DFT results

Nb2Mo2S3Se5 in P3m1 by r²SCAN+rVV10 -> electronic density of states near the Fermi level (within about 0.4 eV) 0.411 states/eV per atom
BaSr2Au6 in P6/mmm, (10-10) surface plane, 7.1 Å thick by r²SCAN (remark: doubtful) -> electronic density of states near the Fermi level (within about 0.2 eV) 0.261 states/eV per atom